Simulation summary

Crystal; Space group; Case; Method; Result
HfZrTiN3; Imm2; -1.6% isotropic strain within the (001) plane; PBE; "longest distance from Ti to its first shell of neighbours 2.216 Å; strain normal to the (001) plane 1.199 %"
Zr3TiO6Se2; Pm; pressure: 6 GPa; r2SCAN; "longest distance from Ti to its first shell of neighbours 2.081 Å; change in volume -5.532 %"
ordered Zr0.2Ti0.8N; Immm; pressure: 6 GPa; PBEsol; "longest distance from Ti to its first shell of neighbours 2.165 Å; change in volume -1.978 %"
FeB-type TiSi; Pnma; -; r2SCAN; longest distance from Ti to its first shell of neighbours 2.756 Å